Ta2W2S3Se5 (P3m1), neutral Se-on-W antisite (site 1 of 2), 48-atom cell by r²SCAN+rVV10 -> density of states within about 0.4 eV of the Fermi level 0.393 states/eV per atom
SrPbSi (Pnma) by PBEsol -> density of states within about 0.4 eV of the Fermi level 0.539 states/eV per atom
Y₄Ga₃Al (No. 25), neutral Y-on-Ga antisite defect (Y_Ga) (site 3 of 3), 32-atom cell by r²SCAN+SOC -> density of states within about 0.4 eV of the Fermi level 0.753 states/eV per atom
Pd3Bi2MnO8 (P-1), Cd substituting for Bi, 1 in 4 by r²SCAN+rVV10 -> density of states within about 0.4 eV of the Fermi level 0.081 states/eV per atom, spin polarisation near the Fermi level 1.28 %, net spin moment of the cell 5.864 μB, largest spin moment on one atom 2.660 μB
LiRuO₃ (No. 167), Ca dopant on a Li site (Ca_Li), 1 in 8 by PBEsol (remark: doubtful: a missing or small moment may come from starting with too little spin, or none) -> density of states within about 0.4 eV of the Fermi level 0.624 states/eV per atom
La₂Ir₃CoSi₄ (No. 115), neutral vacant Si site (Va_Si) (next to 2 Co, 2 Ir and 1 Si), 30-atom cell by HSE06 -> density of states within about 0.4 eV of the Fermi level 0.348 states/eV per atom
La₄IrSe₂S (No. 10) by r²SCAN+SOC -> density of states within about 0.4 eV of the Fermi level 0.637 states/eV per atom
Fe₃N₂ (No. 62) by PBEsol -> density of states within about 0.4 eV of the Fermi level 0.840 states/eV per atom, spin polarisation near the Fermi level -20.50 %, shear modulus (Hill average) 111.7 GPa, Young's modulus (Hill average) 292.6 GPa, largest spin moment on one atom 1.901 μB, Poisson's ratio (Hill average) 0.309
SnHfNb₂S₈ (No. 10), neutral Sn-on-S antisite defect (Sn_S) (next to 1 Nb and 2 Sn), 24-atom cell by rVV10 -> density of states within about 0.4 eV of the Fermi level 0.389 states/eV per atom
CoAu₂CuSn₄ (No. 10), Cd dopant on a Cu site (Cd_Cu), 1 in 4 by vdW-DF -> density of states within about 0.4 eV of the Fermi level 0.525 states/eV per atom
Ag2Cu3Al2 (P3m1), In substituting for Al (site 3 of 4), 6.25% In by PBEsol -> density of states within about 0.4 eV of the Fermi level 0.257 states/eV per atom
Mg₃CdCu₆Si₂ (No. 156) by PBEsol (remark: doubtful) -> density of states within about 0.4 eV of the Fermi level 0.221 states/eV per atom